DFT results

Compound	Symmetry	System	Method	Remark	Result
orthorhombic TiYO3	-	Y-site Sc (Sc(Y)), 1 in 8	LDA+U	-	total spin moment ms of the cell 8 Bohr magnetons; largest atomic spin magnetic moment 0.860 Bohr magnetons
ferroelectric orthorhombic zirconia	-	Zr-site Sb (Sb(Zr)), 1 in 16	r²SCAN+D3(BJ)-ATM	-	total spin moment ms of the cell 1 Bohr magnetons; largest atomic spin magnetic moment 0.191 Bohr magnetons
B3 beryllium selenide	-	Se-site Si (Si(Se)), 1 in 27	r²SCAN+rVV10	-	total spin moment ms of the cell 2 Bohr magnetons; largest atomic spin magnetic moment 0.485 Bohr magnetons
silver cadmium aluminum telluride (AgCd2AlTe4)	I-42m	Te-site Bi (Bi(Te)), 1 in 16	rVV10	doubtful	total spin moment ms of the cell 0.314 Bohr magnetons; largest atomic spin magnetic moment 0.095 Bohr magnetons
Mg3N2	Ia-3	Co substituting for Mg, 1 in 24	GGA-PBEsol	-	total spin moment ms of the cell 3 Bohr magnetons; largest atomic spin magnetic moment 2.128 Bohr magnetons
Ba2ZrTiO6	P4mm	neutral Zr interstitial, 30-atom cell	GGA-PBEsol	doubtful: the cell isn't fully relaxed	total spin moment ms of the cell 0.667 Bohr magnetons; largest atomic spin magnetic moment 0.218 Bohr magnetons
tetragonal tungsten trioxide	P4/ncc	W-site Ir (Ir(W)), 1 in 8	GGA-PBEsol	doubtful: the moment doesn't fit the electron count, so bands are partly filled on this k-mesh	total spin moment ms of the cell 1.444 Bohr magnetons; largest atomic spin magnetic moment 0.473 Bohr magnetons
ScInO3	R3	H substituting for O (site 2 of 2), 1 in 24	LDA	-	total spin moment ms of the cell 1 Bohr magnetons; largest atomic spin magnetic moment 0.345 Bohr magnetons
Zn2GeO4	I41/amd	Bi substituting for Ge, 1 in 4	WC	doubtful	total spin moment ms of the cell 0.375 Bohr magnetons; largest atomic spin magnetic moment 0.063 Bohr magnetons
copper indium hafnium selenide (CuInHfSe4)	Imma	Cu-site Mn (Mn(Cu)), 1 in 4	SCAN+rVV10	doubtful: the moment doesn't fit the electron count, so bands are partly filled on this k-mesh	total spin moment ms of the cell 5.323 Bohr magnetons; largest atomic spin magnetic moment 4.353 Bohr magnetons
SnSb2Te4	R-3m	Ti substituting for Sb, 1 in 8	r²SCAN	-	total spin moment ms of the cell 1 Bohr magnetons; largest atomic spin magnetic moment 1.021 Bohr magnetons
ordered Cd0.4Zn0.6S0.4Se0.6	Imm2	Zn-site Sb (Sb(Zn)) (next to 2 S and 2 Se), 1 in 9	r²SCAN	-	total spin moment ms of the cell 0.958 Bohr magnetons; largest atomic spin magnetic moment 0.292 Bohr magnetons
CsC2N5	C2/c	Al substituting for C (2-fold site), 1 in 8	GGA-PBEsol	doubtful: the cell isn't fully relaxed	total spin moment ms of the cell 1 Bohr magnetons; largest atomic spin magnetic moment 0.647 Bohr magnetons
Mg4Zn3O7	R3m	Ag substituting for Mg (site 3 of 4), 25% Ag	LDA	doubtful: the moment doesn't fit the electron count, so bands are partly filled on this k-mesh	total spin moment ms of the cell 0.592 Bohr magnetons; largest atomic spin magnetic moment 0.205 Bohr magnetons
1T-HfS2	P-3m1	Ge substituting for S, 5.56% Ge	rVV10	doubtful: the moment doesn't fit the electron count, so bands are partly filled on this k-mesh	total spin moment ms of the cell 1.185 Bohr magnetons; largest atomic spin magnetic moment 0.293 Bohr magnetons
InPS2Se2	P1	S-site Bi (Bi(S)) (site 1 of 2), 1 in 12	r²SCAN	-	total spin moment ms of the cell 1 Bohr magnetons; largest atomic spin magnetic moment 0.319 Bohr magnetons
high-pressure clinoenstatite (MgSiO3)	C2/c	Sb substituting for Si, 12.5% Sb	r²SCAN	-	total spin moment ms of the cell 1 Bohr magnetons; largest atomic spin magnetic moment 0.220 Bohr magnetons
palmierite-type Ba3Nb2O8	R-3m	Se substituting for Nb, 1 in 4	GGA-PBEsol	doubtful	total spin moment ms of the cell 0.440 Bohr magnetons; largest atomic spin magnetic moment 0.092 Bohr magnetons
Rb2LiTiCl6	P-3m1	neutral Rb interstitial, 30-atom cell	r²SCAN+D3(BJ)	-	total spin moment ms of the cell 4 Bohr magnetons; largest atomic spin magnetic moment 1.109 Bohr magnetons
Zn3Ta2O8	C2/c	Cu substituting for Zn (site 2 of 2), 1 in 6	r²SCAN	-	total spin moment ms of the cell 1 Bohr magnetons; largest atomic spin magnetic moment 0.691 Bohr magnetons
AgNCO	P21/m	H substituting for O, 1 in 8	HLE16	-	total spin moment ms of the cell 1 Bohr magnetons; largest atomic spin magnetic moment 0.434 Bohr magnetons
magnesium cadmium zinc oxide (Mg2CdZn4O7)	Cm	neutral interstitial F (F(i)), 28-atom cell	vdW-DF	doubtful: the moment doesn't fit the electron count, so bands are partly filled on this k-mesh	total spin moment ms of the cell 0.897 Bohr magnetons; largest atomic spin magnetic moment 0.145 Bohr magnetons
CrRh2Se4	P-1	Mn substituting for Rh, 1 in 8	HISS	-	total spin moment ms of the cell 5.4 Bohr magnetons; largest atomic spin magnetic moment 4.484 Bohr magnetons
ThNF (thorium nitride fluoride)	R-3m	Th-site Ta (Ta(Th)), 1 in 8	GGA-PBEsol	-	total spin moment ms of the cell 1 Bohr magnetons; largest atomic spin magnetic moment 0.041 Bohr magnetons
Cs2NiCl5	I4mm	neutral Cl vacancy (site 1 of 2), 32-atom cell	WC	doubtful: the moment doesn't fit the electron count, so bands are partly filled on this k-mesh	total spin moment ms of the cell 3.425 Bohr magnetons; largest atomic spin magnetic moment 0.768 Bohr magnetons
Na2CrO4 (sodium chromate)	I-42m	neutral Cr vacancy (V(Cr)), 28-atom cell	r²SCAN	-	total spin moment ms of the cell 6 Bohr magnetons; largest atomic spin magnetic moment 1.427 Bohr magnetons
MoOCl3 (molybdenum oxytrichloride)	C2	O-site P (P(O)), 1 in 6	r²SCAN+rVV10	-	total spin moment ms of the cell 5 Bohr magnetons
titanium ruthenium iron germanide (TiRuFeGe)	F-43m	neutral Ti vacancy (V(Ti)), 32-atom cell	SOGGA	-	total spin moment ms of the cell 1.974 Bohr magnetons; largest atomic spin magnetic moment 0.583 Bohr magnetons
ordered In0.375Ga0.5Al0.125N	P3m1	neutral In vacancy (V(In)) (site 1 of 3), 48-atom cell	HSE06	-	total spin moment ms of the cell 3 Bohr magnetons; largest atomic spin magnetic moment 0.635 Bohr magnetons
ordered Rb0.75K0.25H	Pm-3m	H-site O (O(H)) (next to 2 K and 4 Rb), 1 in 16	r²SCAN-L	doubtful: the moment doesn't fit the electron count, so bands are partly filled on this k-mesh	total spin moment ms of the cell 0.837 Bohr magnetons; largest atomic spin magnetic moment 0.523 Bohr magnetons
calcium plutonium oxide (CaPuO4)	R-3m	neutral O vacancy (V(O)) (10-fold site), 24-atom cell	GGA-PBEsol	-	total spin moment ms of the cell 10 Bohr magnetons; largest atomic spin magnetic moment 2.500 Bohr magnetons
ordered Hf0.75Zr0.25S1.75Se0.25	P3m1	S-site P (P(S)) (site 1 of 7), 1 in 28	HSE06+D3(BJ)	doubtful	total spin moment ms of the cell 0.000 Bohr magnetons; largest atomic spin magnetic moment 0.000 Bohr magnetons